DFT results

Within DFT (r2SCAN), the tetragonal Zn4Ni2Y (001) surface (P4_2/mnm) (10.1 Å thick film) is found to have a calculated energy gap of 0.00 eV.
InNbO4 (P2/c) was studied in GW (G0W0 from HSE06), where its calculated energy gap equals 5.23 eV.
Within DFT (PBEsol), the orthorhombic Hg2SnCdSe4 (110) surface (Pmn2_1) (11.4 Å thick film) is found to have a calculated energy gap of 1.05 eV.
the rhombohedral Cu2MgSe2 (11-20) surface (R-3m) (7.8 Å thick film) was studied in HSEsol, where its calculated energy gap equals 1.78 eV.